{"compound": "Q³ α-cristobalite SiO2(101) surface (4.9 SiOH nm⁻²)", "system": "band of the O-H stretch of OH bonded to Si (one mode per cell) at the reacting site after the step O-H* + SiMe3Cl → O-SiMe2Cl* + CH4, 1.6 nm² supercell", "method": "r2SCAN+rVV10", "remark": "not checked against measurements; the product may have lower forms", "IR intensity per cell from the dynamic dipole normal to the surface [km/mol]": 11}
{"compound": "otherwise H-covered Si(001)-2×1", "system": "band of the bend of SiH bonded to Cl and two Si (the higher in wavenumber of 2 such; one mode per cell) at the reacting site before the step Cl* + H* → HCl(g) (with both atoms from the first of two neighbouring top atoms that aren't dimerised (SiH-Cl and GeH-H); each site atom also has an outer H), 2.4 nm² cell", "method": "PBEsol", "remark": "not checked against measurements", "IR intensity per cell from the dynamic dipole normal to the surface [km/mol]": 13}